Simulation summary

compound; system; functional; remark; result
interstitial H near the interface of amorphous ZrO2 on amorphous Al2O3; 5.8 Å into the amorphous ZrO2 from interface 2, bonded to 1 O at charge +1, bonded to 2 Zr at charge -1; r2SCAN; "one site in one model; a metastable level in HSE06; the glass itself may hold the carrier; the H stays a proton, with its electrons on the stack's own atoms; the same calculation in HSE06 missed its lab check"; thermodynamic charge-state transition energy (+1/0) measured from the valence band top of amorphous ZrO2 3.78 eV
interstitial hydrogen near the interface between amorphous ZrO2 and the underlying amorphous SiO2; site in a-ZrO2 at 4.6 Å from interface no. 1, bound to 1 O in the +1 state and to 3 Zr in the -1 state; HSE06; "one site in one model; one charge is only metastable; the glass itself may hold the carrier; the H stays a proton, with its electrons on the stack's own atoms; this method missed its lab check"; "thermodynamic charge-state transition energy (+1/0) measured from the valence band top of amorphous ZrO2 5.31 eV; depth of the (+1/0) defect level below the conduction band edge of amorphous ZrO2 -0.25 eV; thermodynamic charge-state transition energy (+1/0) measured from the valence band top of amorphous SiO2 6.01 eV; depth of the (+1/0) defect level below the conduction band edge of amorphous SiO2 1.46 eV"